DFT results

Formula	Symmetry	Theory	Heat of formation [eV/atom]
SrMnGe₃O₉	P6̄c2	PBE+U	-2.24